Calculated properties

compound; case; functional; remark; Bader atomic charge q(O) in the electronic ground state [e]; O Bader charge (core-hole state, incl. hole charge) [e]
hydroxylated monoclinic HfO2(-111) surface (2.3 terminal OH/nm², 2.3 bridging OH/nm²); "surface O atom (bonded to 2 Hf, and to Ti of the adsorbate; 0.5 Å below the adsorbate-free surface's top heavy atom) beside intact adsorbed TiI4, coverage 0.76 per nm²"; r²SCAN on r²SCAN+rVV10 geometries; a bond of the surface opens; -1.15; -0.75